With ωB97M-V//r2SCAN+rVV10, we obtain for tetrakis(ethylmethylamido)hafnium adsorbed on a full inhibitor layer of bis(dimethylamino)dimethylsilane (bound by SiMe2(NMe2)2 + H* → SiC4H12N* + C2H7N; 1.7 per nm²), less one molecule per cell, on a-HfO₂ with a surface OH coverage of 6.7 per nm² (cell footprint 1.19 nm²) (remark: not checked against measurements; crowded by its periodic images; one patch of a glass that a learned potential made) a molecular ΔE_ads (negative for binding) of -1.63 eV.